{"formula": "tetragonal rutile SnO₂", "case": "Br at the O position", "xc": "DD-RSH-CAM", "distance from the Br atom to its nearest neighbour, Sn (charge +1) [Å]": 2.43, "displacement of the Br atom from the lattice site (charge +1) [Å]": 0.45}